Simulation summary

| formula | space group | case | theory | result |
|---|---|---|---|---|
| Rb2AgBiCl6 | Fm-3m | on the lattice of Cs2AgBiCl6 | mBJ | electron band mass 0.50 m₀ |
| ZrHf2Ru3 | P4/mmm | - | r²SCAN+SOC | density of states N(E) averaged over approximately E_F ± 0.2 eV 0.202 states/eV per atom |
| Mo1 O8 Si1 Y2 | #82 | under biaxial strain of +2.4% in the (001) plane | DFT (r2SCAN) | strain energy per atom 13.15 meV per atom; mean in-plane normal stress in the tension-positive convention 7.243 GPa |
| As1 Ni1 Sc2 | #38 | - | DFT (LDA) | density of states N(E) averaged over approximately E_F ± 0.2 eV 0.680 states/eV per atom; average Fermi velocity 2.565 10⁵ m/s |
| Ca2ZrTiO6 | C2/m | on the lattice of Sr2ZrTiO6 | HSE06+BSE | binding energy of the lowest Q = 0 exciton 0.688 eV; index of refraction at 589 nm (excitons included) 2.307 |
| Ag3 As2 Cs3 | #166 | - | hybrid DFT (HSE06) | theoretical minimum direct band gap 2.101 eV |
| YZrB4 | P6/mmm | 1 + 1 superlattice | hybrid DFT (HSE06) | ΔE_f -0.9 eV atom⁻¹ |
| Al1 B1 P2 | #156 | +0.5% [1-100] uniaxial strain | DFT (PBEsol) | strain energy per atom 0.214 meV per atom; uniaxial stress σ (positive in tension) 0.909 GPa |